DFT results

LaLuSbBi (space group Cm, No. 8)
functional: optB88-vdW
electronic DOS in a window of about ±0.4 eV centered on the Fermi energy: 0.176 states/eV per atom

VNO (space group P21/c)
functional: PBEsol
remark: doubtful
ε_s: 39.2

Cd3In2GaBi3S3 (space group Cm, No. 8)
functional: HSE06
electronic DOS in a window of about ±0.4 eV centered on the Fermi energy: 0.049 states/eV per atom

Li2ZnSnS2Se2 (space group C2, No. 5)
functional: r2SCAN
density ρ: 3.835 g/cc
average nearest-neighbour interatomic distance: 2.407 Å
lattice constant a: 13.01 Å
cell length b: 5.566 Å
c-axis length: 5.553 Å
β (conventional cell): 115.2 °

Sr2PtSe (strontium platinum selenide) (space group P4/mmm, No. 123)
functional: PBEsol
remark: without LO-TO splitting
top zone-centre optical mode: 157 cm-1

HfZr2O6 (hafnium zirconium oxide) (space group Cm, No. 8)
functional: MACE-MPA-0 (machine-learned potential)
Hill shear modulus: 58.29 GPa
VRH Young's modulus: 153.6 GPa
Poisson's ratio (Voigt–Reuss–Hill average): 0.317
polycrystalline longitudinal sound velocity: 6.047 km/s
S-wave velocity of the polycrystalline material: 3.128 km/s
elastic-constant Debye temperature T_D: 431.0 K

TaTiC (tantalum titanium carbide) (space group P31m, No. 157)
functional: SevenNet-0 (machine-learned potential)
remark: without LO-TO splitting
top zone-centre optical mode: 571 cm-1

intermetallic Au3In2Sn (space group R32, No. 155)
functional: PET-OMat-S (machine-learned potential)
remark: without LO-TO splitting
top zone-centre optical mode: 141 cm-1

W2Mo2Se5Te3 (space group P3m1, No. 156)
functional: optB88-vdW
electron effective mass m*: 0.79 m_0

intermetallic NiCu3Ag2 (space group P-3m1, No. 164)
functional: MACE-MPA-0 (machine-learned potential)
remark: without LO-TO splitting
top zone-centre optical mode: 245 cm-1

HfW2TiO8 (hafnium tungsten titanium oxide) (space group Cmmm, No. 65)
functional: r2SCAN
heat of formation: -2.78 eV per atom

La4Sb2S3 (space group P-3m1, No. 164)
functional: PET-OMAD-S+D3(BJ) (machine-learned potential)
heat of formation: -1.61 eV per atom